Calculated properties

LaRuCrSi2 (I-4m2) / PET-OMat-S (machine-learned potential) / elastic stiffness constant C44 77.86 GPa / ν_VRH 0.261 / longitudinal sound velocity vl (polycrystalline) 5.507 km/s / polycrystalline shear wave velocity 3.131 km/s / Debye temperature from elastic constants 395.8 K
Pd4NiIr (Amm2), +0.75% equibiaxial strain in (001) / PBEsol / V/N 14.0 Å3/atom
Sn2PTeSe3 (C2) / r²SCAN / ΔHf -0.12 eV per atom
RuNiCu (Imm2), +2.4% uniaxial strain along [010] / r²SCAN / unit-cell parameter a 2.510 angstrom / lattice parameter b 3.725 angstrom / unit-cell edge length c 7.712 angstrom / crystal density 10.29 g/cm³ / average nearest-neighbor distance 2.510 angstrom / shortest Cu nearest-neighbour distance 2.510 angstrom
Mg3Cu3P4 (P-43m) / r²SCAN / V/N 17.7 Å3/atom
Ir4Rh4Zn4Al3Ga (P-42m) / PBEsol / V/N 13.3 Å3/atom
MgCd2Sc6Al3 (C2/m), on the lattice of MgCd2Sc6In3 / MACE-MPA-0 (machine-learned potential) / GH 32.63 GPa / isotropic Young's modulus in the Voigt–Reuss–Hill (VRH) scheme 80.36 GPa / ν_VRH 0.231 / longitudinal sound velocity vl (polycrystalline) 5.039 km/s / polycrystalline shear wave velocity 2.979 km/s / Debye temperature from elastic constants 347.6 K
Cu6Ti2HfMg3 (Cmmm) / PBEsol / magnetic moment per atom 0.09 Bohr magnetons per atom
CrMo8 (I4/mmm) / BEEF-vdW / V/N 15.5 Å3/atom
NbZr4CN4 (R3m) / r²SCAN / ΔHf -1.66 eV per atom
AlGa3Zr4 (Pmm2) / HSE06 / wavenumber of the lowest-lying optical phonon at the Brillouin zone centre (negative if imaginary) 67.81 cm-1
Bi4Ag2Ba3 (C2/m) / PBEsol / wavenumber of the lowest-lying optical phonon at the Brillouin zone centre (negative if imaginary) 23.65 cm-1
MgGaFe6 (P4/mmm) / PBEsol / ΔHf 0.06 eV per atom
BiSn2SbSe2S3 (Cm) / LDA / ΔHf -0.39 eV per atom
Co4PdPt3 (P-6m2), on the lattice of Co4Ni3Pd / rSCAN / magnetic moment per atom 1.09 Bohr magnetons per atom
Pd2RuV (P4/mmm) / vdW-DF-cx / N(E) within ~0.2 eV of EF 0.864 states/eV per atom / ⟨vF⟩ 3.029 10⁵ m/s
Ga2NiCo2CuFe2 (P-4m2) / SevenNet-l3i5 (machine-learned potential) / bulk modulus B 173 GPa
Zr4ZnC2Bi (P-6m2) / MACE-MPA-0 (machine-learned potential) / bulk modulus B 108 GPa
ZnHg2O3 (Cmc21) / SevenNet-l3i5 (machine-learned potential) / bulk modulus B 96 GPa
Cd4Pt (Ccce) / SevenNet-l3i5 (machine-learned potential) (remark: doubtful) / V/N 25.3 Å3/atom
Al2La6NO (Fm-3m), -3% equibiaxial strain in (110) / PBEsol / V/N 24.0 Å3/atom
Co2NpGe2 (I4/mmm) / PBEsol (remark: doubtful) / N(E) within ~0.2 eV of EF 1.912 states/eV per atom / largest local magnetic moment (spin contribution) 3.381 μ_B
SnIn7Ba2 (P-4m2) / PET-OMat-S (machine-learned potential) / ΔHf -0.37 eV per atom
GaY (Cmcm), ε_[100] = -1%, uniaxial / LDA / calculated VBM–CBM gap 0.00 eV
WTa5Al2 (P-4m2) / PET-OMat-S (machine-learned potential) (remark: without LO-TO splitting) / highest phonon wavenumber at q = 0 (without LO–TO splitting) 304 cm-1
CoOs4Hf5 (P4/mmm) / HSE12s / calculated VBM–CBM gap 0.00 eV
ScB3N4 (P-43m), P-43m configuration / B3PW91 / median photon energy hν for optical transitions 10.37 eV
MgCdZn4Te6 (P3m1) / r²SCAN / ΔHf -0.63 eV per atom
Cd3Hg2Te5 (R3m) / WC / V/N 34.6 Å3/atom
VSiC2 (P3m1), ε_[11-20] = +0.5%, uniaxial / HSE12s / calculated VBM–CBM gap 0.00 eV
ZrTiO4 (C2/m), ε_[001] = +1.5%, uniaxial / r²SCAN / absorption edge at α = 10 μm⁻¹ 3.859 eV / reflectance at 589 nm 15.38 % / n(589 nm) 2.290 / optical extinction coefficient at a wavelength of 589 nm 0.000 / n(193 nm) 2.303 / optical extinction coefficient at a wavelength of 193 nm 1.129; vs measured: ZrTiO4 (Pbcn): refractive index = 2.2 (film, at 500 nm)
Sr2BiPO6 (Cmc21) / MACE-MPA-0 (machine-learned potential) / bulk modulus B 51 GPa